Compound	Space group	Functional	Remark	Result
Cu2HgSiTe3S	Cm	r2SCAN + SOC	The undoped crystal's own electrons and holes change the coefficient by 10 μV/K or more up to 10¹⁸ per cm³ at 300 K, up to 10¹⁹ at 600 K and up to 10²⁰ at 900 K, and the second set's often at heavier doping and lower temperature too. Those values, of which some even have their sign reversed, hang on the gap, and on giving electrons and holes the same relaxation time. r2SCAN usually makes a gap too narrow. HSE06 gives these bands a gap of 0.70 eV	undoped Seebeck coefficient α at 300 K (scattering rate ∝ DOS) -248 μV K⁻¹; undoped Seebeck coefficient α at 600 K (scattering rate ∝ DOS) -174 μV K⁻¹; undoped Seebeck coefficient α at 900 K (scattering rate ∝ DOS) -141 μV K⁻¹
TcP₃	Pnma	r2SCAN + SOC	The undoped crystal's own electrons and holes change the coefficient by 10 μV/K or more up to 10¹⁹ per cm³ at 600 K and up to 10²⁰ at 900 K, and the second set's often at heavier doping and lower temperature too. Those values, of which some even have their sign reversed, hang on the gap, and on giving electrons and holes the same relaxation time. r2SCAN usually makes a gap too narrow. HSE06 gives these bands a gap of 0.90 eV	undoped Seebeck coefficient α at 300 K (scattering rate ∝ DOS) 566 μV K⁻¹; undoped Seebeck coefficient α at 600 K (scattering rate ∝ DOS) 254 μV K⁻¹; undoped Seebeck coefficient α at 900 K (scattering rate ∝ DOS) 137 μV K⁻¹
LaMgCuP₂	P3m1	HSE06 + SOC	-	undoped Seebeck coefficient α at 600 K (scattering rate ∝ DOS) 439 μV K⁻¹; undoped Seebeck coefficient α at 900 K (scattering rate ∝ DOS) 289 μV K⁻¹
GeS	P4/nmm	r2SCAN + SOC	The undoped crystal's own electrons and holes change the coefficient by 10 μV/K or more up to 10¹⁸ per cm³ at 900 K, and the second set's often at heavier doping and lower temperature too. Those values hang on the gap, and on giving electrons and holes the same relaxation time. r2SCAN usually makes a gap too narrow. HSE06 gives these bands a gap of 1.13 eV	undoped Seebeck coefficient α at 600 K (scattering rate ∝ DOS) 540 μV K⁻¹; undoped Seebeck coefficient α at 900 K (scattering rate ∝ DOS) 372 μV K⁻¹
CoP₃	Im3̄	HSE06 + SOC	-	undoped Seebeck coefficient α at 300 K (scattering rate ∝ DOS) 316 μV K⁻¹; undoped Seebeck coefficient α at 600 K (scattering rate ∝ DOS) 190 μV K⁻¹; undoped Seebeck coefficient α at 900 K (scattering rate ∝ DOS) 144 μV K⁻¹
Ag₂CdSiSe₂S₂	Fmm2	r2SCAN + SOC	The undoped crystal's own electrons and holes change the coefficient by 10 μV/K or more up to 10¹⁸ per cm³ at 900 K, and the second set's often at heavier doping and lower temperature too. Those values hang on the gap, and on giving electrons and holes the same relaxation time. r2SCAN usually makes a gap too narrow. HSE06 gives these bands a gap of 1.54 eV	undoped Seebeck coefficient α at 600 K (scattering rate ∝ DOS) -787 μV K⁻¹; undoped Seebeck coefficient α at 900 K (scattering rate ∝ DOS) -521 μV K⁻¹
Bi₄Te₅S	Cm	HSE06 + SOC	-	undoped Seebeck coefficient α at 300 K (scattering rate ∝ DOS) -104 μV K⁻¹; undoped Seebeck coefficient α at 600 K (scattering rate ∝ DOS) -83 μV K⁻¹; undoped Seebeck coefficient α at 900 K (scattering rate ∝ DOS) -77 μV K⁻¹
MoNiP₈	P3̄1c	r2SCAN + SOC	The undoped crystal's own electrons and holes change the coefficient by 10 μV/K or more up to 10²¹ per cm³ at 300 K, up to 10²¹ at 600 K and up to 10²¹ at 900 K, and the second set's often at heavier doping and lower temperature too. Those values hang on the overlap, and on giving electrons and holes the same relaxation time. r2SCAN can close a real gap. HSE06 gives these bands no gap	undoped Seebeck coefficient α at 300 K (scattering rate ∝ DOS) -32 μV K⁻¹; undoped Seebeck coefficient α at 600 K (scattering rate ∝ DOS) -14 μV K⁻¹; undoped Seebeck coefficient α at 900 K (scattering rate ∝ DOS) -1 μV K⁻¹
ZnCo₂Se₄	Fd3̄m	HSE06 + SOC	-	undoped Seebeck coefficient α at 600 K (scattering rate ∝ DOS) 475 μV K⁻¹; undoped Seebeck coefficient α at 900 K (scattering rate ∝ DOS) 347 μV K⁻¹
Sr₂MgSb₂	Cmc2₁	HSE06 + SOC	-	undoped Seebeck coefficient α at 600 K (scattering rate ∝ DOS) -718 μV K⁻¹; undoped Seebeck coefficient α at 900 K (scattering rate ∝ DOS) -528 μV K⁻¹
Cu₃VTeS₃	R3m	r2SCAN + SOC	The undoped crystal's own electrons and holes change the coefficient by 10 μV/K or more up to 10¹⁸ per cm³ at 900 K, and the second set's often at heavier doping and lower temperature too. Those values hang on the gap, and on giving electrons and holes the same relaxation time. r2SCAN usually makes a gap too narrow. HSE06 gives these bands a gap of 1.56 eV	undoped Seebeck coefficient α at 600 K (scattering rate ∝ DOS) 716 μV K⁻¹; undoped Seebeck coefficient α at 900 K (scattering rate ∝ DOS) 479 μV K⁻¹
type-II clathrate Ge	Fd3̄m	r2SCAN + SOC	The undoped crystal's own electrons and holes change the coefficient by 10 μV/K or more up to 10¹⁸ per cm³ at 900 K, and the second set's often at heavier doping and lower temperature too. Those values hang on the gap, and on giving electrons and holes the same relaxation time. r2SCAN usually makes a gap too narrow. In the DFT code and without spin-orbit coupling, HSE06 gives these bands a gap of 1.43 eV	undoped Seebeck coefficient α at 600 K (scattering rate ∝ DOS) -889 μV K⁻¹; undoped Seebeck coefficient α at 900 K (scattering rate ∝ DOS) -609 μV K⁻¹
HgGeSe	Pmn2₁	r2SCAN + SOC	The undoped crystal's own electrons and holes change the coefficient by 10 μV/K or more up to 10¹⁹ per cm³ at 600 K and up to 10²⁰ at 900 K, and the second set's often at heavier doping and lower temperature too. Those values, of which some even have their sign reversed, hang on the gap, and on giving electrons and holes the same relaxation time. r2SCAN usually makes a gap too narrow. HSE06 gives these bands a gap of 0.45 eV	undoped Seebeck coefficient α at 300 K (scattering rate ∝ DOS) -561 μV K⁻¹; undoped Seebeck coefficient α at 600 K (scattering rate ∝ DOS) -327 μV K⁻¹; undoped Seebeck coefficient α at 900 K (scattering rate ∝ DOS) -238 μV K⁻¹
FeSi-type RuSi	-	HSE06 + SOC	-	undoped Seebeck coefficient α at 600 K (scattering rate ∝ DOS) 371 μV K⁻¹; undoped Seebeck coefficient α at 900 K (scattering rate ∝ DOS) 232 μV K⁻¹
beta-CsPbBr₃	-	r2SCAN + SOC	-	undoped Seebeck coefficient α at 600 K (scattering rate ∝ DOS) 4 μV K⁻¹; undoped Seebeck coefficient α at 900 K (scattering rate ∝ DOS) -7 μV K⁻¹
CuCd₂GaSe₄	I4̄2m	r2SCAN + SOC	The undoped crystal's own electrons and holes change the coefficient by 10 μV/K or more up to 10¹⁸ per cm³ at 600 K and up to 10¹⁹ at 900 K, and the second set's often at heavier doping and lower temperature too. Those values, of which some even have their sign reversed, hang on the gap, and on giving electrons and holes the same relaxation time. r2SCAN usually makes a gap too narrow. HSE06 gives these bands a gap of 1.29 eV	undoped Seebeck coefficient α at 300 K (scattering rate ∝ DOS) -901 μV K⁻¹; undoped Seebeck coefficient α at 600 K (scattering rate ∝ DOS) -421 μV K⁻¹; undoped Seebeck coefficient α at 900 K (scattering rate ∝ DOS) -258 μV K⁻¹
BaAg₂SnSe₂S₂	C2	HSE06 + SOC	-	undoped Seebeck coefficient α at 600 K (scattering rate ∝ DOS) -407 μV K⁻¹; undoped Seebeck coefficient α at 900 K (scattering rate ∝ DOS) -248 μV K⁻¹
LaAgZnAs₂	P3m1	HSE06 + SOC	-	undoped Seebeck coefficient α at 600 K (scattering rate ∝ DOS) 515 μV K⁻¹; undoped Seebeck coefficient α at 900 K (scattering rate ∝ DOS) 337 μV K⁻¹
RuAsP	Pmn21	HSE06 + SOC	-	undoped Seebeck coefficient α at 600 K (scattering rate ∝ DOS) -307 μV K⁻¹; undoped Seebeck coefficient α at 900 K (scattering rate ∝ DOS) -281 μV K⁻¹
Sn₃GeO₅	P2₁	r2SCAN + SOC	-	undoped Seebeck coefficient α at 900 K (scattering rate ∝ DOS) 319 μV K⁻¹
In₇GeIrO₈	F4̄3m	HSE06 + SOC	-	undoped Seebeck coefficient α at 900 K (scattering rate ∝ DOS) -619 μV K⁻¹
DyRh₃C	Pm3̄m	r2SCAN + SOC	The undoped crystal's own electrons and holes change the coefficient by 10 μV/K or more up to 10²⁰ per cm³ at 300 K, up to 10²⁰ at 600 K and up to 10²¹ at 900 K, and the second set's often at heavier doping and lower temperature too. Those values, of which some even have their sign reversed, hang on the overlap, and on giving electrons and holes the same relaxation time. r2SCAN can close a real gap. In the DFT code and without spin-orbit coupling, HSE06 gives these bands no gap	undoped Seebeck coefficient α at 300 K (scattering rate ∝ DOS) 10 μV K⁻¹; undoped Seebeck coefficient α at 600 K (scattering rate ∝ DOS) 29 μV K⁻¹; undoped Seebeck coefficient α at 900 K (scattering rate ∝ DOS) 26 μV K⁻¹
Ba₂RhTeO₆	R3̄m	HSE06 + SOC	-	undoped Seebeck coefficient α at 900 K (scattering rate ∝ DOS) 830 μV K⁻¹
Cd5Te4S	R3m	HSE06 + SOC	-	undoped Seebeck coefficient α at 600 K (scattering rate ∝ DOS) -668 μV K⁻¹; undoped Seebeck coefficient α at 900 K (scattering rate ∝ DOS) -461 μV K⁻¹